* GaN, La incorporated on the Ga sublattice: DD-RSH-CAM most positive stable charge 1 e, minimum stable charge state 0.00 e